compound, space group, system, functional, WF [eV]
Fe4Al3Si(110) slab, "P4/mmm, no. 123", 9.9 Å film, MS0, 4.52
TiAl2(10-10) slab, "P63/mmc, no. 194", 4.4 Å film, r²SCAN, 4.12
Mg2Ni3As, P63/mmc, "(10-10) surface, 8.6 Å film", HSEsol, 3.91
WIrO4, Cmmm, "(010) surface, 10.0 Å film", r²SCAN, 4.60